Crystal & System & Method & Remark & ⁶⁷Zn C_Q [MHz] \\
\hline
amorphous InGaZnO$_4$ (a-InGaZnO$_4$) & Zn atom (bonded to 4 O; 3.64 Å from the defect) at an O vacancy (charge +2; the missing O was bonded to 1 In and 2 Zn; nearest metals In at 2.2 Å, Zn at 2.4 Å, Zn at 2.5 Å, Ga at 2.7 Å and Ga at 2.8 Å) & HSE06 on r2SCAN geometries & such values missed their lab check; a learned potential made the glass & -29.7 \\